At the SevenNet-0 (machine-learned potential) level, orthorhombic CdAl₂O₄ in Pnma, orthorhombic shows a shear modulus (Hill average) of 85.20 GPa, a Young's modulus (Hill average) of 222.1 GPa, a Poisson's ratio (Hill average) of 0.303, a longitudinal speed of sound in a polycrystal of 7.330 km/s, a transverse speed of sound in a polycrystal of 3.894 km/s and an elastic Debye temperature of 606.9 K.
According to DFT (PBEsol), tetragonal LaO₂ in I4/mmm, tetragonal has a calculated band gap of 0.00 eV.
At the DFT (PBEsol) level, monoclinic In₂Al₃GaAs₄Sb₂ in Cm, monoclinic shows a volume of 26.5 Å³ per atom.
According to MACE-MPA-0 (machine-learned potential), monoclinic Ga₂SeTe₂ in Cc, monoclinic has a lowest optical phonon at the zone centre (negative if imaginary) of 34.55 cm⁻¹.
At the r2SCAN meta-GGA level, orthorhombic Ru₅Rh₃ in Amm2, orthorhombic shows an electron-phonon coupling constant λ of 0.465 and an electrons' mean free path at 300 K of 5.952 nm.
According to RS-DDH, tetragonal NaGaO₂ in I-42d, tetragonal (-3% (100) biaxial strain, out-of-plane dimension fixed) has a calculated smallest direct gap of 6.163 eV.
At the r2SCAN meta-GGA level, tetragonal In₄SnSb in P4mm, tetragonal shows a density of states within about 0.2 eV of the Fermi level of 0.453 states/eV per atom, a Drude plasma energy (mean over directions) of 6.423 eV, a Drude plasma energy (in the basal plane) of 6.921 eV, a Drude plasma energy (along c) of 5.289 eV, a resistivity times mean free path, ρλ (mean over directions) of 11.97 10⁻¹⁶ Ω m² and a resistivity times mean free path, ρλ (in the basal plane) of 10.66 10⁻¹⁶ Ω m².
At the r2SCAN meta-GGA level, stannite Cu₂CdGeSe₄ in I-42m, tetragonal shows an elastic constant C33 of 80.42 GPa, an elastic constant C44 of 34.44 GPa, a Poisson's ratio (Hill average) of 0.328, a longitudinal speed of sound in a polycrystal of 4.167 km/s, a transverse speed of sound in a polycrystal of 2.108 km/s and an elastic Debye temperature of 247.0 K.
According to HSEsol, AgHg2AlTe4 in I-42m (at 1.5 GPa) has a lowest optical phonon at the zone centre (negative if imaginary) of 24.74 cm⁻¹.
At the DFT (PBEsol) level, Sr2Sn4Sb3As in Cm (remark: without LO-TO splitting) shows a top optical phonon of 162 cm⁻¹.
According to AM05, ScZrRuZn in F-43m (remark: doubtful) has a mean Fermi velocity of 3.638 10⁵ m/s.
At the HSE12s level, LaAgZnSb2 in P3m1 shows a calculated band gap of 0.22 eV.
According to SevenNet-0 (machine-learned potential), Ba2V3O9 in P21 (+1% biaxial strain in the (001) plane) (remark: without LO-TO splitting) has a top optical phonon of 867 cm⁻¹.
According to RS-DDH, tetragonal Sr₂PtSe in P4/mmm, tetragonal has a calculated smallest direct gap of 1.837 eV.
According to DFT (PBEsol), Sr5MgO6 in C2/m (remark: without LO-TO splitting) has a top optical phonon of 452 cm⁻¹.
At the DFT (PBEsol) level, trigonal In₂Ga₃AlN₆ in P3m1, trigonal shows a transverse speed of sound in a polycrystal of 3.680 km/s and an elastic Debye temperature of 526.1 K.
At the PBEsol on HSE06 bands + SOC level, Zn3WN4 in I-42m (-1% biaxial strain in the (100) plane) shows an electron mobility at 300 K (mean over directions) of 71.12 cm²/(V s), an electron mobility at 300 K (in the strained plane, on average) of 56.79 cm²/(V s), an electron mobility at 300 K (normal to the strained plane) of 99.80 cm²/(V s), a hole mobility at 300 K (mean over directions) of 49.47 cm²/(V s), a hole mobility at 300 K (in the strained plane, on average) of 52.75 cm²/(V s) and a hole mobility at 300 K (normal to the strained plane) of 42.92 cm²/(V s).
According to HSEsol, trigonal Sn₂PtS₄Se₂ in P3m1, trigonal (in the Ti₂PtS₄Se₂ lattice) has a calculated band gap of 0.94 eV.
At the r2SCAN meta-GGA level, rhombohedral RbSrCaO₆I in R3, rhombohedral (remark: doubtful: two programs disagree under PBEsol) shows a birefringence (extraordinary less ordinary index) of 0.026.
According to WC, trigonal Al₂WO₆ in P-31m, trigonal has a mean electron mass of 1.53 electron masses.
At the LDA+SOC level, monoclinic Ti₂SSeTe₂ in Pm, monoclinic shows a density of states within about 0.2 eV of the Fermi level of 0.414 states/eV per atom.
At the HSE06 hybrid DFT level, ScZnGa5 in P4/mmm (on the lattice of YZnGa5) shows a density of states within about 0.2 eV of the Fermi level of 0.305 states/eV per atom.
At the HSE06 hybrid DFT level, trigonal MgLuNi₂P₂ in P-3m1, trigonal shows a calculated band gap of 0.00 eV.
According to vdW-DF2, tetragonal ZrIr₂Li in P4/mmm, tetragonal has a volume of 16.6 Å³ per atom.